- α-cristobalite SiO2(101) with 4.9 single silanols per nm², band of the bend of OH bonded to Si (mixed with the Si-O stretch of OH bonded to Si; motion of the slab's own bonds; one mode per cell) at the reacting site after the step O-MoOCl3* + H2S → O-MoOCl2(SH)* + HCl (earlier: MoOCl4 binds at O-H and loses Cl as HCl), 1.6 nm² cell: rev-vdW-DF2 (remark: such values missed their lab check in r2SCAN+rVV10; the product may have lower forms; less sure, as it couples to atoms that were held) vibrational frequency in the harmonic approximation 854 cm^-1